Computed values

vdW-DF-cx run on ordered AlP0.6As0.4 (100) surface (Imm2, no. 44), thickness t = 4.0 Å (remark: doubtful: it includes the strain energy of another functional's geometry) finished: surface energy = 0.9 J/m²
DFT-PBEsol run on YAl2Ge2 (P-3m1), (11-20) surface, 6.4 Å film finished: surface energy = 1.0 J/m²
DFT-PBE run on half-Heusler lithium zinc phosphide (110) surface, thickness t = 18.3 Å finished: surface energy = 0.6 J/m²
DFT-r2SCAN run on Al5InN6 (10-10) surface (P31m, no. 157), thickness t = 4.8 Å (remark: doubtful: it includes the strain energy of another functional's geometry) finished: surface energy = 2.4 J/m²
DFT-r2SCAN run on W2MoGe2Si4 (110) surface (Imm2, no. 44), thickness t = 9.3 Å (remark: doubtful: it includes the strain energy of another functional's geometry) finished: surface energy = 2.4 J/m²
SevenNet-0+D3(BJ) (machine-learned potential) run on ordered In0.8Ga0.2P (11-20) surface (R3m, no. 160), thickness t = 8.3 Å finished: surface energy = 0.7 J/m²
PET-MAD-S 1.6 (machine-learned potential) run on Cu4TiS4 (001) surface (I-42m, no. 121), thickness t = 16.0 Å finished: surface energy = 0.3 J/m²
PBE+D3(BJ) run on Li2AgSb (100) surface (Cmcm, no. 63), thickness t = 8.1 Å (remark: doubtful: it includes the strain energy of another functional's geometry) finished: surface energy = 0.7 J/m²